Hf2NbGeO8 in Cmmm, #65 was studied in r²SCAN+rVV10 (remark: doubtful: it includes the strain energy of another functional's geometry), where its enthalpy of formation equals -3.08 eV/atom.

Within HSE06 hybrid DFT, ordered Cs0.5K0.5HI2 in I422, #97 is found to have an enthalpy of formation of -0.89 eV/atom.

ordered Mg1.5Zn0.5PbS2Se in P1, #1 was studied in DFT (PBEsol), where its enthalpy of formation equals -0.92 eV/atom.

the calcium vanadium oxide CaV2O6 in P4/mmm, #123 was studied in SCAN (remark: doubtful: it includes the strain energy of another functional's geometry), where its enthalpy of formation equals -2.73 eV/atom. Experiment gives CaV2O6 (C2/m) a formation enthalpy of -2329.3 kJ/mol (single crystal, 298 K).

Within DFT (PBEsol), the cesium zinc indium chloride CsZnInCl6 in P312, #149 is found to have an enthalpy of formation of -1.41 eV/atom.

Within DFT-LDA, intermetallic Nb2VAu2 in I4/mmm, #139 (remark: doubtful: it includes the strain energy of another functional's geometry) is found to have an enthalpy of formation of -0.12 eV/atom.

intermetallic NiFe in Pm-3m, #221 was studied in MS-B86bl (remark: doubtful: it includes the strain energy of another functional's geometry), where its enthalpy of formation equals 0.04 eV/atom.

intermetallic LiScInAl in Pmmm, #47 was studied in DFT (PBEsol), where its enthalpy of formation equals -0.37 eV/atom.

Within DFT (PBEsol), the lanthanum yttrium aluminum oxide La3YAl2O9 in P3m1, #156 is found to have an enthalpy of formation of -3.04 eV/atom.

the silver gold lead oxide AgAuPbO2 in C2/c, #15 was studied in WC (remark: doubtful: it includes the strain energy of another functional's geometry), where its enthalpy of formation equals -0.48 eV/atom.

Within MS0, TlGeBiI6 in P312 (remark: doubtful: it includes the strain energy of another functional's geometry) is found to have an enthalpy of formation of -0.53 eV/atom.

Within DFT-LDA, K2GeBr4 in I4/mmm (remark: doubtful: it includes the strain energy of another functional's geometry) is found to have an enthalpy of formation of -1.46 eV/atom.

Within r²SCAN+D3(BJ), C5H3Cl2N in Fmm2 is found to have an enthalpy of formation of -0.11 eV/atom.

intermetallic Nb6PdGa in Pm-3, #200 was studied in r2SCAN meta-GGA, where its enthalpy of formation equals -0.20 eV/atom.

the cobalt platinum nickel silicide CoPtNiSi3 in Pmm2, #25 was studied in DFT (PBEsol), where its enthalpy of formation equals -0.42 eV/atom.

the zirconium iron sulfide ZrFeS2 in Pmma, #51 was studied in DFT (PBEsol) (remark: not the ground state), where its enthalpy of formation equals -0.99 eV/atom.

Within MACE-MPA-0 (machine-learned potential), Cd6SSeTe4 in P3m1, #156 is found to have an enthalpy of formation of -0.52 eV/atom.

Within PET-OMat-S (machine-learned potential), Cu2CdGeTe4 in I-42m, #121 is found to have an enthalpy of formation of -0.19 eV/atom.

MgZrPd2 in P63/mmc was studied in DFT (PBEsol), where its enthalpy of formation equals -0.65 eV/atom.

Ga2Al4N3P3 in P3m1, #156 was studied in rev-vdW-DF2, where its enthalpy of formation equals -0.66 eV/atom.

MgPd5Sn in P4/mmm was studied in PET-OMat-S (machine-learned potential), where its enthalpy of formation equals -0.48 eV/atom.

La3Pt2CuIn3 in P-62m was studied in r²SCAN+D3(BJ)-ATM, where its enthalpy of formation equals -0.93 eV/atom.

Within HSE06+D3(BJ), ordered TlGaSe1.75Te0.25 in P3m1, #156 (remark: doubtful: it includes the strain energy of another functional's geometry) is found to have an enthalpy of formation of -0.36 eV/atom.

C12H10Br2ZnN2O4 in P-1, #2 was studied in r²SCAN+D3(BJ), where its enthalpy of formation equals -0.44 eV/atom.